1. Tb4MgIr (F-43m, #216): r²SCAN field gradient Vzz (Ir) 28.4 ×10²¹ V/m², field gradient's asymmetry (Ir) 0.00